Within transition-state theory on r2SCAN+rVV10, bis(ethylcyclopentadienyl)ruthenium adsorbed on a full inhibitor layer of octylphosphonic acid (bound by OctPO3H2 + OH* → PC8H18O3* + H2O; 0.7 per nm²) on methylated a-SiO2 (SiOCH model) with 2.8 Si-CH3 and 1.4 OH per nm² (in-plane cell area 1.45 nm²) (remark: not checked against measurements; one patch of a glass that a learned potential made; the slab may have a lower form; with estimated vibrations) is found to have an Arrhenius desorption activation energy of the intact molecule at 250 °C of 0.78 eV, a log10(ν_des / s⁻¹) for desorption of the intact molecule at 250 °C of 18.2, a base-10 logarithm of the rate constant for desorption of the intact molecule in s⁻¹ at 150 °C of 8.9, a base-10 logarithm of the rate constant for desorption of the intact molecule in s⁻¹ at 250 °C of 10.7 and a base-10 logarithm of the rate constant for desorption of the intact molecule in s⁻¹ at 350 °C of 11.9.